First-principles data

Formula & Symmetry & Case & Method & Remark & Result \\
\hline
GaCr$_{2}$Se$_{4}$ & Fd$\bar{3}$m & neutral Se self-interstitial, vs. pure elements, 28 atoms/cell & HSE06 hybrid DFT & doubtful: it includes the strain energy of another functional's geometry & defect formation enthalpy ΔH$_{f}$ 2.80 eV \\
Bi$_{2}$Zn$_{2}$Ba & I4/mmm & neutral vacancy on the Bi sublattice, 25 atoms/cell & HSE12s & - & mean density of states in a window of roughly ±0.4 eV centred on E$_{F}$ 0.239 states/eV per atom \\
Co$_{7}$Fe$_{6}$Mn & P2/m & Ag substituting for Fe (site 1 of 3), 16.7% Ag doping & r2SCAN meta-GGA & - & mean density of states in a window of roughly ±0.4 eV centred on E$_{F}$ 0.554 states/eV per atom; spin polarization near the Fermi level -48.75 %; total spin magnetic moment of the cell 30.02 μ_B; largest local magnetic moment (spin contribution) 3.333 μ_B \\
Ga$_{4}$SeS$_{3}$Te$_{2}$ & Cm & - & HSE06 hybrid DFT & doubtful & CBM effective mass 0.41 m_e \\
Sc$_{2}$MgGe$_{2}$ & P4/mbm & - & r2SCAN meta-GGA & - & ΔE$_{f}$ -0.79 eV/atom \\
Ag$_{2}$TeS & Cmc2$_{1}$ & - & vdW-DF3-opt1 & doubtful: it includes the strain energy of another functional's geometry & ΔE$_{f}$ -0.01 eV/atom \\
AlGa$_{7}$N$_{5}$As$_{3}$ & Cm & neutral vacancy on the As sublattice (site 3 of 3), vs. pure elements, 32 atoms/cell & MACE-MPA-0 (machine-learned potential) & - & defect formation enthalpy ΔH$_{f}$ 0.03 eV \\
In$_{4}$Au$_{5}$Co(010) surface & Cm & 4.4 Å thick layer & HSE06 hybrid DFT & - & mean density of states in a window of roughly ±0.2 eV centred on E$_{F}$ 0.373 states/eV per atom \\
PbCdSeTe & P1 & neutral Te-on-Cd antisite (site 2 of 3), 36-atom cell, from the pure elements & rVV10 & - & defect formation enthalpy ΔH$_{f}$ 1.36 eV \\
MnYGeO$_{5}$ & P$\bar{1}$ & neutral vacancy on the Y sublattice, 32 atoms/cell & r2SCAN meta-GGA & - & total spin magnetic moment of the cell 1 μ_B; largest local magnetic moment (spin contribution) 3.026 μ_B \\
Pb$_{5}$SSe$_{3}$Te & Cm & neutral antisite Pb on the Se sublattice (site 3 of 3), vs. pure elements, 30 atoms/cell & DFT (PBEsol) & doubtful & defect formation enthalpy ΔH$_{f}$ 2.85 eV \\
AlSc$_{4}$YN$_{6}$ & P3m1 & - & r2SCAN meta-GGA & - & unit-cell parameter a 3.185 Å; unit cell dimension c 15.56 Å \\